First-principles data

DFT (r2SCAN) run on GeHfLi4N4 (P2_1/m, #11) finished: formation energy = -0.90 eV per atom
DFT (r2SCAN) run on EuMg2O6Sb (R3, #146) finished: formation energy = -2.54 eV per atom
DFT (r2SCAN) run on Rh2SnV (Fm-3m, #225) finished: formation energy = -0.44 eV per atom
r2SCAN+U run on lithium hexafluoroferrate (Li3FeF6) (C2/m, #12) finished: formation energy = -2.93 eV per atom
DFT-PBE run on AuGePdTb (Pna2_1, #33) finished: formation energy = -0.77 eV per atom
DFT (r2SCAN) run on KClO4 (P6222) finished: formation energy = -0.71 eV per atom [measured: KClO4 (Pnma): formation enthalpy = -435.5 kJ/mol (298 K)]
DFT (r2SCAN) run on Sc2ZnGa (Fm-3m) finished: formation energy = -0.56 eV per atom
DFT-PBE run on PdPuSn (P-62m, #189) finished: formation energy = -0.60 eV per atom
r2SCAN+U run on CoGeLi2O4 (Pmn2_1, #31) finished: formation energy = -1.99 eV per atom
HSEsol run on BaOTeZn (R3m, #160) finished: formation energy = -1.79 eV per atom
DFT (r2SCAN) run on AgCrO6Si2 (C2/c, #15) finished: formation energy = -2.41 eV per atom
r2SCAN+rVV10 run on Cl11Cs7Cu2 (P-1, #2) finished: formation energy = -1.86 eV per atom
DFT (r2SCAN) run on Sr2SnO4 (P42/ncm) finished: formation energy = -2.64 eV per atom
r2SCAN+U run on iron oxyfluoride (FeOF) (P4/mbm, #127) finished: formation energy = -1.95 eV per atom
r2SCAN+rVV10 run on AgIn5Se8 (P-42m) finished: formation energy = -0.62 eV per atom
DFT-PBEsol run on F8HgLu2 (C2/m, #12) finished: formation energy = -3.27 eV per atom
r2SCAN+rVV10 run on BiSb3Te3 (R3m, #160) finished: formation energy = -0.13 eV per atom
DFT (r2SCAN) run on Cr4InNaTe8 (F-43m, #216) finished: formation energy = -0.52 eV per atom
DFT-PBEsol run on CrP3V2 (P6_322, #182) finished: formation energy = -0.82 eV per atom
DFT-PBE run on sodium triborate (NaB3O5) (C2, #5) finished: formation energy = -2.36 eV per atom [measured: Na2B6O10 (phase not stated): formation enthalpy = -1101.4 kcal/mol (298 K)]
r2SCAN+U run on Na3MnF6 (P21/c) finished: formation energy = -2.95 eV per atom
r2SCAN+rVV10 run on zirconium trichloride (ZrCl3) (P-62m, #189) finished: formation energy = -2.11 eV per atom [measured: ZrCl3 (phase not stated): formation enthalpy = -179 kcal/mol (single crystal, 298.15 K)]
HSEsol run on Ca2N2Pd (Immm, #71) finished: formation energy = -0.48 eV per atom
r2SCAN+rVV10 run on CdHf2O6Sr (R3, #146) finished: formation energy = -3.26 eV per atom